First-principles data

We ran DFT-LDA on H2NaRb (Amm2) (remark: doubtful: the cell and its end members may not have kept one structure) and found that its enthalpy of mixing ΔH_mix from the P63/mmc end members NaH and RbH is 47.9 meV per atom.